First-principles data

crystal	space group	case	theory	remark	result
B4 Cr1 Mn1	P6/mmm, hexagonal	-	r²SCAN+SOC	-	net magnetic moment 0.7 μB/atom
Nb3 S7 Te1 W1	Pm, monoclinic	at 3 GPa	rev-vdW-DF2	-	density of states within about 0.4 eV of the Fermi level 0.641 states/eV per atom
Cd1 Mg1 Se6 Zn4	Cm, monoclinic	same cell size and shape as MgCdZn4S6	DFT (PBEsol)	-	hole mass (harmonic mean over directions) 0.336 m_e
Pb3 Se1 Te2	P-3m1, trigonal	-	DD-r²SCANH	-	calculated band gap 1.0 eV
BaAu2AlGa	Pmm2	+3.6% shear strain between [010] and [001]	r2SCAN meta-GGA	-	mean distance to the nearest neighbour 2.787 Å; shortest distance from Au to its first shell of neighbours 2.601 Å; longest distance from Au to its first shell of neighbours 2.712 Å
Na3 Se1 Ta1 Te3	R3m, rhombohedral	-	DFT (PBEsol)	-	elastic constant C33 34.36 GPa; elastic constant C44 5.98 GPa; Poisson's ratio (Hill average) 0.369; longitudinal speed of sound in a polycrystal 2.316 km/s; transverse speed of sound in a polycrystal 1.055 km/s; elastic Debye temperature 114.5 K
CaFePdGe2	I-4m2	-	PET-OMat-S (machine-learned potential)	not the ground state	elastic constant C44 45.37 GPa; Poisson's ratio (Hill average) 0.252; longitudinal speed of sound in a polycrystal 4.391 km/s; transverse speed of sound in a polycrystal 2.527 km/s; elastic Debye temperature 319.4 K
Hg1 S5 Se1 Zn5	P3m1, trigonal	-	Stillinger-Weber (force field)	-	lowest optical phonon at the zone centre (negative if imaginary) 33.15 cm⁻¹
Na1 Rh1 S2	R-3m, rhombohedral	-	QSGW	-	calculated smallest direct gap 2.440 eV
Ba1 O12 Sr3 Zr4	P-42m, tetragonal	(001) biaxial strain, ε = +1%	r2SCAN meta-GGA	-	strain normal to the (001) plane -0.533 %
Cr1 Ni3 Pt4	I4/mmm, tetragonal	-1.2% [001] uniaxial strain	DFT (PBEsol)	-	volume 13 Å³/atom
Br8 Pd4 Se1 Te3	Cm, monoclinic	-	MACE-MPA-0+D3(BJ) (machine-learned potential)	-	formation energy -0.5 eV/atom
Ir1 Mn3 Ni2 Si6	C2/m, monoclinic	-	AM05	doubtful: it includes the strain energy of another functional's geometry	formation energy -0.5 eV/atom
Ir3 O8 Ta1	R-3, rhombohedral	-	r2SCAN meta-GGA	-	density of states within about 0.4 eV of the Fermi level 0.398 states/eV per atom
Co1 Fe1 In1 Ti1	F-43m, cubic	-	r2SCAN meta-GGA	-	elastic constant C44 110.2 GPa; Poisson's ratio (Hill average) 0.263; longitudinal speed of sound in a polycrystal 6.205 km/s; transverse speed of sound in a polycrystal 3.518 km/s; elastic Debye temperature 488.2 K
Br1 I5 Tl2 V1	I4mm, tetragonal	same cell size and shape as Cs2VI5Br	DFT (PBEsol)	doubtful: it relaxed to a cell whose proportions differ from the given one's by over 8%	calculated band gap 0.0 eV
Ir3 Mn1 Nb2	Cmmm, orthorhombic	120-degree spiral spin configuration	r2SCAN meta-GGA	-	calculated band gap 0.0 eV
α-yttrium pyrosilicate	-	-	DFT (PBEsol)	without LO-TO splitting	highest zone-center phonon frequency 1016 cm-1
Cu1 Pt3 Sn4 Sr2	P-4m2, tetragonal	-	DFT (PBEsol)	-	calculated band gap 0.0 eV
Au3 Co2 Ti3	P-62m, hexagonal	at 8 GPa	SCAN	-	density of states within about 0.2 eV of the Fermi level 0.674 states/eV per atom
sodium trichloride (NaCl3)	R-3m, rhombohedral	+1% [1-100] uniaxial strain, lateral dimensions fixed	DFT (PBEsol)	doubtful	hole mass (harmonic mean over directions) 2.386 m_e
Ru2Co8Ni	C2/m	-	r2SCAN meta-GGA	-	net magnetic moment 1.7 μB/atom
Gd3 O1 Zr1	P-4m2, tetragonal	-	MACE-MPA-0 (machine-learned potential)	-	volume 23 Å³/atom
alpha-mercury sulfide	-	at 1.5 GPa	PBEsol+D3(BJ)	-	hole mass (harmonic mean over directions) 1.074 m_e